Si0.5Ge0.5(100), with OH on each dimer's Si and H on its Ge, on alternate sides of the row, (dimethylamino)trimethylsilane adsorbed, 1.22 nm² cell, gas at 10 Pa / transition-state theory on HSE06-D3(BJ)//r²SCAN+rVV10 (remark: not checked against measurements; one random arrangement of the alloy) / log10(θ) at adsorption-desorption equilibrium for the intact molecule, 250 °C, reactions ignored -5.9